First-principles data

PdIrCo4Pt2 [P2/m], 1 + 1 superlattice by LDA => total magnetic moment per atom 1.02 μ_B/atom
trigonal CoZnOTe [P3m1] by PBE => total magnetic moment per atom 0.61 μ_B/atom
hexagonal MoVS4 [P-6m2] by LDA (VWN) => total magnetic moment per atom 0.00 μ_B/atom
hexagonal Mn2CuCoGe2 [P-6m2] by SCAN => total magnetic moment per atom 1.29 μ_B/atom